First-principles data

## rutile O2Sn in P42/mnm, no. 136, As substituting for Sn (AsSn), 1 in 8
HSE06 results
calculated widest gap near the Fermi level: 1.651 eV
calculated gap between filled and empty levels: 0.000 eV
expt.: undoped O2Sn (rutile, P42/mnm): band gap = 3.7 eV (0 K)

## Pt3RhV2(110) in Pmm2, no. 25, 6.6 Å film
PBEsol results
density of states within about 0.2 eV of the Fermi level: 1.090 states/eV per atom

## Al2CuSe4(101) in I-42m, no. 121, 19.1 Å film
PBEsol results
work function: 5.76 eV

## Mg4SnSiO8 in P3m1, neutral Mg vacancy (site 2 of 2), 42-atom cell, from the pure elements
r2SCAN results
formation energy: 10.85 eV

## Ag3Au2 in Immm, no. 71
r2SCAN results
density of states within about 0.2 eV of the Fermi level: 0.248 states/eV per atom

## Ga3Ge2Mg3Pt(10-10) in P-62m, no. 189, 11.7 Å film
BEEF-vdW results
calculated band gap: 0.00 eV

## hexagonal Sb2Te in P-3m1, no. 164, P substituting for Sb (PSb) (site 2 of 3), 1 in 24
rVV10 results
substitution energy: 0.79 eV

## NiPt2Zn(100) in I4/mmm, no. 139, 5.8 Å film
AM05 results
net magnetic moment: 0.19 μB/atom